Computed values

Within HSE06, AuCuCs<sub>2</sub>Cl<sub>6</sub> in I4/mmm, no. 139 is found to have a calculated max. energy gap near E<sub>F</sub> of 2.528 eV and a calculated energy of the lowest unoccupied state relative to the highest occupied state of 1.589 eV.
Zn<sub>3</sub>Cd<sub>4</sub>S<sub>6</sub>Se in R3m, no. 160 was studied in HSE06, where its calculated max. energy gap near E<sub>F</sub> equals 1.723 eV and its calculated energy of the lowest unoccupied state relative to the highest occupied state equals 1.723 eV.
Within HSE06, MgBa<sub>2</sub>P<sub>2</sub> in Cmc2<sub>1</sub>, no. 36 is found to have a calculated max. energy gap near E<sub>F</sub> of 1.606 eV and a calculated energy of the lowest unoccupied state relative to the highest occupied state of 1.606 eV.
Within DSH, the point defect Cl<sub>S</sub> (site 1 of 4) in InYGeS<sub>4</sub> in P2<sub>1</sub>, no. 4 (1 of 16 replaced) is found to have a calculated max. energy gap near E<sub>F</sub> of 1.559 eV, a calculated energy of the lowest unoccupied state relative to the highest occupied state of 1.559 eV, a total spin magnetic moment of the cell of 1 μB and a largest on-site spin moment of 0.233 μB.
Within HSE06+D3, Se substituting for S in BH3S in Pmc21 (1 in 12) is found to have a calculated max. energy gap near E<sub>F</sub> of 5.961 eV and a calculated energy of the lowest unoccupied state relative to the highest occupied state of 5.961 eV.
Within r2SCAN, a neutral Cs vacancy (10-fold site) in Cs3PdH5 in P4/mbm (36-atom cell) is found to have a calculated max. energy gap near E<sub>F</sub> of 2.791 eV and a calculated energy of the lowest unoccupied state relative to the highest occupied state of 0.000 eV.
La<sub>2</sub>MgSiO<sub>6</sub> in R-3, no. 148 was studied in DSH, where its calculated max. energy gap near E<sub>F</sub> equals 6.522 eV and its calculated energy of the lowest unoccupied state relative to the highest occupied state equals 6.522 eV.
The point defect Rh<sub>Si</sub> in tetragonal SiS<sub>2</sub> (1 of 8 replaced) was studied in DD-r2SCANH, where its calculated max. energy gap near E<sub>F</sub> equals 1.632 eV, its total spin magnetic moment of the cell equals 1 μB and its largest on-site spin moment equals 0.590 μB.
Within r2SCAN+rVV10, Re substituting for Mn in a sheet of MgMn2O8 (1 in 6) is found to have a calculated max. energy gap near E<sub>F</sub> of 2.206 eV and a calculated energy of the lowest unoccupied state relative to the highest occupied state of 2.206 eV.
Within HSE06, the point defect Te<sub>N</sub> in Al<sub>6</sub>C<sub>3</sub>N<sub>2</sub> in R-3m, no. 166 (1 of 8 replaced) is found to have a calculated max. energy gap near E<sub>F</sub> of 0.404 eV and a calculated energy of the lowest unoccupied state relative to the highest occupied state of 0.000 eV.
GaBP<sub>2</sub> in Pm, no. 6 was studied in PBEsol+D3(BJ), where its calculated max. energy gap near E<sub>F</sub> equals 0.459 eV and its calculated energy of the lowest unoccupied state relative to the highest occupied state equals 0.459 eV.
Within rSCAN, Pt<sub>2</sub>Ti<sub>2</sub>GeSi in R3m, no. 160 is found to have a calculated max. energy gap near E<sub>F</sub> of 1.063 eV and a calculated energy of the lowest unoccupied state relative to the highest occupied state of 1.063 eV.
As measured, undoped MgWO4 (wolframite, P2/c) has a band gap of 4.06 eV (direct, optical absorption). Sr substituting for W in wolframite-type MgWO4 in P2/c (1 in 8) was studied in HSE06, where its calculated max. energy gap near E<sub>F</sub> equals 2.600 eV, its calculated energy of the lowest unoccupied state relative to the highest occupied state equals 2.600 eV, its total spin magnetic moment of the cell equals 4 μB and its largest on-site spin moment equals 0.842 μB.
Within DD-r2SCANH, S substituting for Se (site 2 of 2) in NaCrSe2 in R3m (1 in 14) is found to have a calculated max. energy gap near E<sub>F</sub> of 1.375 eV, a calculated energy of the lowest unoccupied state relative to the highest occupied state of 1.375 eV, a total spin magnetic moment of the cell of 21 μB and a largest on-site spin moment of 3.220 μB.
Pd<sub>3</sub>K<sub>3</sub>Rb<sub>3</sub>SiC<sub>5</sub> in P31m, no. 157 (middle one of the dopant pairs) was studied in r2SCAN, where its calculated max. energy gap near E<sub>F</sub> equals 0.770 eV and its calculated energy of the lowest unoccupied state relative to the highest occupied state equals 0.770 eV.
The neutral point defect Bi<sub>Ag</sub> (site 2 of 2) in BiAg<sub>2</sub>LiCl<sub>6</sub> in R3, no. 146 (30 atoms/cell) was studied in DD-r2SCANH, where its calculated max. energy gap near E<sub>F</sub> equals 3.772 eV and its calculated energy of the lowest unoccupied state relative to the highest occupied state equals 3.772 eV.